We ran r2SCAN+rVV10 on a 2D sheet of ZrNb2Te6 (C2/m) (2 layers) and found that its calculated band gap is 0.00 eV.
When an AgAl3(100) slab (Pmmn) (8.7 Å film) is calculated with GGA-PBEsol, the calculated band gap is 0.00 eV.
When Rb2NbO3F (I4mm) is calculated with GAM, the calculated band gap is 1.66 eV.
When CaSc2Pt3 (P4/mmm) is calculated with MS-B86bl, the calculated band gap is 0.00 eV.
When SrBe2N2 (I4/mcm) is calculated with TASK, the calculated band gap is 3.18 eV.
When a 2D sheet of BiSb3Se4Te2 (Cm) (1 layer) is calculated with HSE03, the calculated band gap is 1.22 eV.
We ran HSEsol on a Na3Ca2TaO6(001) slab (Fddd) (14.6 Å film) and found that its calculated band gap is 3.89 eV.
We ran HSE on a Pt4Ni3Ga(100) slab (I4/mmm) (9.6 Å film) and found that its calculated band gap is 0.00 eV.
When Ti12CuNi3 (I4/mmm) is calculated with SG4, the calculated band gap is 0.00 eV.
We ran HSE on a VMoAs4(010) slab (Cm) (9.8 Å film) and found that its calculated band gap is 0.00 eV.
We ran HSE on the (010) surface of BeHg5Te6 (Cm) (20.2 Å film) and found that its calculated band gap is 0.99 eV.
We ran HSE on a CaIrO4(010) slab (P2_1/c) (5.1 Å film) and found that its calculated band gap is 1.46 eV.
We ran r²SCAN on a Sc3RhIn3Sn2(10-10) slab (P-62m) (19.0 Å film) and found that its calculated band gap is 0.00 eV.
We ran r²SCAN on Sc2PdCu (P4/mmm) and found that its calculated band gap is 0.00 eV.
We ran HISS+SOC on a TaCoCuAl(110) slab (F-43m) (6.3 Å film) and found that its calculated band gap is 0.00 eV.
When an IrPt(001) slab (I4_1/amd) (3.9 Å film) is calculated with HSE, the calculated band gap is 0.00 eV.
We ran LDA on a CaYS2(11-20) slab (P6_3/mmc) (5.8 Å film) and found that its calculated band gap is 0.00 eV.
When Ba2Ag6In (P-3m1) is calculated with OFR2, the calculated band gap is 0.00 eV.
We ran SCAN+rVV10 on a Ba3CaMg(001) slab (Cmcm) (9.3 Å film) and found that its calculated band gap is 0.00 eV.
Experimentally, bulk NbC0.5 (alloy, orthorhombic) has a band gap of 0 eV (a metal, no gap). When an alpha-Nb2C(010) slab (Pnma) (6.1 Å film) is calculated with GGA-PBEsol, the calculated band gap is 0.00 eV.
When RuCu5 (Pm) is calculated with LDA, the calculated band gap is 0.00 eV.
When the (100) surface of SrMg2O3 (Immm) (8.3 Å film) is calculated with HISS+SOC, the calculated band gap is 3.77 eV.
We ran LDA on ZrInSeS (R3m) and found that its calculated band gap is 0.00 eV.
When BaPdIn (C2/m) is calculated with LDA, the calculated band gap is 0.00 eV.